First-principles data

Crystal & Space group & Case & Method & Remark & Defect formation energy [eV] \\
\hline
W3VS4Se4 & Cm, monoclinic & point defect Va_W^{0} (site 1 of 3), 24-atom cell, from the pure elements & rev-vdW-DF2 & doubtful: it includes the strain energy of another functional's geometry & 4.9 \\
Rb2KAs & P63/mmc & neutral H interstitial, 32-atom cell, from the pure elements & PET-MAD-S 1.6 (machine-learned potential) & - & 0.2 \\
Sr2RuGaN (strontium ruthenium gallium nitride) & P4/mmm, tetragonal & point defect Va_Sr^{0}, 30-atom cell, from the pure elements & MACE-MPA-0 (machine-learned potential) & - & 0.3 \\
Ti2NbGe2 & P4/mbm & neutral Ti vacancy, 40-atom cell, from the pure elements & r2SCAN+SOC & - & 3.2 \\
Hf10PtSb5 (hafnium platinum antimonide) & C2, monoclinic & point defect H_i^{0}, 32-atom cell, from the pure elements & TM & doubtful: it includes the strain energy of another functional's geometry & -0.8 \\
intermetallic NbVRu2 & P4/mmm, tetragonal & point defect Ru_V^{0}, 32-atom cell, from the pure elements & r²SCAN & - & 2.2 \\
intermetallic Sr2Pt4PdGa3 & P-4m2, tetragonal & point defect Va_Pt^{0} (site 3 of 3), 30-atom cell, from the pure elements & AM05 & doubtful: it includes the strain energy of another functional's geometry & 0.9 \\
intermetallic ScZrCu10 & Pmmm, orthorhombic & point defect Va_Cu^{0} (site 4 of 5), 24-atom cell, from the pure elements & r2SCAN+SOC & doubtful: it includes the strain energy of another functional's geometry & 1.2 \\
intermetallic Ti3MoAl2 & P-3m1, trigonal & point defect Mo_Al^{0}, 54-atom cell, from the pure elements & GGA-PBEsol & - & 0.4 \\
ZnO (zinc oxide) & R3m, rhombohedral & point defect Va_O^{0} (site 1 of 3), 24-atom cell, O-rich & HSE & doubtful: it includes the strain energy of another functional's geometry & 4.0 \\
VRu3Si2 (vanadium ruthenium silicide) & P4/mmm, tetragonal & point defect Va_Ru^{0} (14-fold site), 24-atom cell, from the pure elements & LDA & doubtful: it includes the strain energy of another functional's geometry & 2.6 \\
intermetallic Ti2Ni & I4/mcm, tetragonal & point defect Va_Ni^{0}, 24-atom cell, Ni-rich & HSE & doubtful: it includes the strain energy of another functional's geometry & 2.1 \\